Simulation summary

clean Ir(111), I atom (bonded to 3 Ir of the surface; one of 2 alike) of reacted TiI4 (split into I2Ti (on Ir) and 2 × I (on Ir)), adsorbate coverage of 0.98 per nm² | RPBE ΔSCF on r2SCAN+rVV10 geometries (remark: not checked against measurements; other products may be lower) | core-level I 3d5/2 binding-energy shift (relative to I bonded to Ti in gaseous titanium tetraiodide, after adding the adsorbate-free surface's work function): -0.91 eV
(0001) surface of ruthenium with every fcc hollow occupied by one hydrogen atom, I atom (bonded to 3 Ru of the surface) of reacted SiI4 (split into I3Si (on Ru) and I (on Ru)), adsorbate coverage of 0.99 per nm² | r2SCAN ΔSCF on r2SCAN+rVV10 geometries (remark: not checked against measurements; other products may be lower) | core-level I 3d5/2 binding-energy shift (relative to I bonded to Si in gaseous SiI4, after adding the adsorbate-free surface's work function): -2.04 eV | initial-state part of the I 3d5/2 shift (relative to I bonded to Si in gaseous SiI4, after adding the adsorbate-free surface's work function): 0.83 eV | final-state (screening) part of the I 3d5/2 shift (relative to I bonded to Si in gaseous SiI4, after adding the adsorbate-free surface's work function): -2.87 eV